DFT results

MACE-MPA-0 (machine-learned potential) gives GaTi8C4 [I4/m] a formation energy per atom of -0.70 eV atom⁻¹.
HSE06 predicts that ZrTiNbSb [I4/mmm] has a formation energy per atom of -0.42 eV atom⁻¹.
r2SCAN gives Al3La3Si [Imm2] a formation energy per atom of -0.57 eV atom⁻¹.
OFR2 predicts that ordered Ta0.625Nb0.375N [Amm2] (remark: doubtful: it includes the strain energy of another functional's geometry) has a formation energy per atom of -1.33 eV atom⁻¹.
rVV10 gives a freestanding sheet of ThSe2Cl2 [C2/m] (1-layer) a formation energy per atom of -1.64 eV atom⁻¹.
r2SCAN predicts that AgZr2Hf [P4/mmm] has a formation energy per atom of -0.08 eV atom⁻¹.
PBEsol predicts that In6Se3S5 [Cm] has a formation energy per atom of -0.50 eV atom⁻¹.
AM05 gives RuVTe3 [R-3] (remark: doubtful: it includes the strain energy of another functional's geometry) a formation energy per atom of -0.20 eV atom⁻¹.
r2SCAN predicts that ordered Hf0.75Ti0.25Se2 [P1] has a formation energy per atom of -1.28 eV atom⁻¹.
PBEsol gives RuFe2Cr12 [I4/m] a formation energy per atom of 0.08 eV atom⁻¹.
r2SCAN predicts that PdRuYLa [F-43m] has a formation energy per atom of -0.51 eV atom⁻¹.
r2SCAN+rVV10 predicts that ZnNiBe6 [R-3m] has a formation energy per atom of -0.08 eV atom⁻¹.
PBEsol predicts that Ba2GeO4 [P2_1/m] has a formation energy per atom of -2.53 eV atom⁻¹.
r2SCAN gives Cu2Pd5Sb [I4/mmm] a formation energy per atom of -0.27 eV atom⁻¹.
HSE06 gives In8Au3Pd2 [Cmmm] (remark: doubtful: it includes the strain energy of another functional's geometry) a formation energy per atom of -0.36 eV atom⁻¹.
HSE06 predicts that ZrNb3Fe4P4 [Pm] has a formation energy per atom of -0.63 eV atom⁻¹.
PBEsol gives SnZnRh [F-43m] a formation energy per atom of -0.30 eV atom⁻¹.
MACE-MPA-0 (machine-learned potential) predicts that Sr2AlPbBi4 [Pmma] has a formation energy per atom of -0.37 eV atom⁻¹.
vdW-DF-cx predicts that Ni2Pt7Co2Fe3 [P4/mmm] (remark: doubtful: it includes the strain energy of another functional's geometry) has a formation energy per atom of -0.13 eV atom⁻¹.
r2SCAN gives ordered BaS0.25Se0.75 [Pmmm] a formation energy per atom of -2.40 eV atom⁻¹.
HSE06 predicts that Pb2ZrSnO6 [R3] has a formation energy per atom of -2.02 eV atom⁻¹.
MACE-MPA-0 (machine-learned potential) gives Mo3GeSi5 [Imm2] a formation energy per atom of -0.44 eV atom⁻¹.
r2SCAN predicts that Hf3Ti4N7 [R3m] has a formation energy per atom of -1.89 eV atom⁻¹.
BEEF-vdW predicts that Ni3Fe2Mn [Amm2] (remark: doubtful: it includes the strain energy of another functional's geometry) has a formation energy per atom of 0.03 eV atom⁻¹.